Calculated properties

Task: estimate the MS0 result for trigonal Ga5InP4As2 (P3m1).
Answer: E_f -0.35 eV atom⁻¹

Task: estimate the PBEsol result for orthorhombic Al4MnTi3Y2C2 (Fmmm) (remark: not the ground state).
Answer: E_f -0.37 eV atom⁻¹

Q: What does r2SCAN give for MoCu4Al3 (P4/mmm)?
A: The E_f is -0.09 eV atom⁻¹.

Q: What does rSCAN give for CdZn3TeSe3 (Pm) (remark: doubtful: it includes the strain energy of another functional's geometry)?
A: The E_f is -0.73 eV atom⁻¹.

Task: estimate the HSE06 result for Sc4PdNi2Cu (R-3m).
Answer: E_f -0.58 eV atom⁻¹

Task: estimate the HSE06 result for rhombohedral vanadium diboride (R-3m).
Answer: E_f -0.72 eV atom⁻¹
As measured, VB2 (P6/mmm) has a formation enthalpy of -48.7 kcal/mol (298 K).

Q: What does PBEsol give for trigonal VTa5C3 (P3m1)?
A: The E_f is -0.62 eV atom⁻¹.

Q: What does WC give for monoclinic Ti2ZrHfN2 (Pm) (remark: doubtful: it includes the strain energy of another functional's geometry)?
A: The E_f is -1.35 eV atom⁻¹.

Q: What does SevenNet-0 (machine-learned potential) give for TaW2MoP4 (C2)?
A: The E_f is -0.60 eV atom⁻¹.

Task: estimate the revTPSS result for SnTaNbS5O (Cm) (remark: doubtful: it includes the strain energy of another functional's geometry).
Answer: E_f -0.90 eV atom⁻¹

Q: What does vdW-DF-C09 give for orthorhombic LaGeN2F (Cmcm)?
A: The E_f is -1.37 eV atom⁻¹.

Task: estimate the r2SCAN result for trigonal HfZnN2 (P3m1).
Answer: E_f -1.17 eV atom⁻¹